## titanium trisulfide (Cmcm), biaxial ε∥ = -1.5%, (010) plane
LDA results
energy relative to the unstrained cell: 3.969 meV/atom
mean in-plane stress, positive in tension: -2.498 GPa

## CrB-type ScSi (Cmcm), -3% uniaxial strain along [010]
CHGNet 0.3.0 (machine-learned potential) results
energy relative to the unstrained cell: 3.969 meV/atom
uniaxial stress, positive in tension: -1.926 GPa

## NaAcSbH (P-6m2), -1% uniaxial strain along [0001]
PBEsol results
energy relative to the unstrained cell: 0.614 meV/atom
uniaxial stress, positive in tension: -0.867 GPa

## Ta3Pd2 (I4/mmm), biaxial ε∥ = -2%, (001) plane
SevenNet-0 (machine-learned potential) results
energy relative to the unstrained cell: 5.137 meV/atom
mean in-plane stress, positive in tension: -2.401 GPa

## Na2CdSTe (P3m1), under +2.25% shear between [1-100] and [0001]
SOGGA results
energy relative to the unstrained cell: 0.647 meV/atom
shear stress: 0.366 GPa

## ordered Mg0.4Cd0.2Zn0.4S (I-4m2), biaxial ε∥ = -1.5%, (001) plane
PET-MAD-S 1.6+D3(BJ) (machine-learned potential) results
energy relative to the unstrained cell: 2.100 meV/atom
mean in-plane stress, positive in tension: -1.065 GPa

## K2MgGeSe4 (I-42m), +2.4% biaxial strain in the (110) plane
PBEsol results
energy relative to the unstrained cell: 4.866 meV/atom
mean in-plane stress, positive in tension: 1.198 GPa

## Cu2Sb-type MnAlGe (P4/nmm), +2% biaxial strain in the (110) plane
MACE-MPA-0 (machine-learned potential) results
energy relative to the unstrained cell: 7.862 meV/atom
mean in-plane stress, positive in tension: 4.095 GPa